Calculated properties

Calculations on Cu on Zn's site in wurtzite ZnO (space group P63mc) (charge 0, spin 1/2, about Cs symmetry, nucleus: Zn with 4 O at 1.96 to 1.99 Å, 3.17 Å from the atom with the most spin, mean of 2 alike) with DD-PBE0 on HSE06 geometries (remark: its structure isn't quite that of the measured centre) yield a C_Q(⁶⁷Zn) of -3.79 MHz and a spin density integrated over the atom's Voronoi cell of 0.001 electrons.